Task: estimate the PBEsol on r2SCAN+rVV10 geometries result for RbTaO3 (perovskite) (stress-free, space group Amm2, pseudocubic axes a ≤ b ≤ c) (remark: not checked against measurements; one mode may be slightly unstable).
Answer: mean Born effective charge of O along a -3.31 e, mean Born effective charge of O along b -3.18 e and mean Born effective charge of O along c -3.14 e

Task: estimate the PBEsol on r2SCAN+rVV10 geometries result for La/Al co-substituted Sr3Ti2O7 (Ruddlesden-Popper phase, 2 La replacing Sr and 2 Al replacing Ti in 2 f.u.) (lowest arrangement found, stress-free, space group Cmcm, the ideal Ruddlesden-Popper cell's axes a ≤ b) (remark: not checked against measurements).
Answer: mean Born effective charge of O along a -2.63 e, mean Born effective charge of O along b -2.63 e and mean Born effective charge of O along c -2.51 e

Q: What does PBEsol on r2SCAN+rVV10 geometries give for anatase TiO2:Ta,N (2 Ta replacing Ti, 2 N replacing O, 8-formula-unit cell) (relaxed to zero stress, lowest-energy configuration sampled, SG P2221, axes as in ideal anatase, a ≤ b) (remark: not checked against measurements)?
A: The mean Born effective charge of O along a is -3.26 e, the mean Born effective charge of O along b is -3.26 e, the mean Born effective charge of O along c is -2.91 e, the mean Born effective charge of N along a is -4.05 e, the mean Born effective charge of N along b is -4.05 e and the mean Born effective charge of N along c is -3.75 e.

Task: estimate the PBEsol on r2SCAN+rVV10 geometries result for the Ba2ZrO4 member of the Ruddlesden-Popper homologous series ((001) film, 0% epitaxial strain, I4/mmm phase, ideal RP cell axes, a ≤ b) (remark: not checked against measurements; functionals give different space groups).
Answer: mean Born effective charge of O along a -2.75 e, mean Born effective charge of O along b -2.75 e and mean Born effective charge of O along c -2.80 e